r2SCAN+U predicts that Pd12Mn6Na5O36 [P2/m] has a calculated band gap Eg of 0.9 eV.

In the lab, HCl(H2O)2 (solid, P21/c) shows a density of 1.46 g/cm³. optB86b-vdW gives (H3O)Cl·H2O [Pm] a theoretical density of 1.41 g/cm^3 and an energy above the lowest-energy combination of other phases of 16 meV atom⁻¹.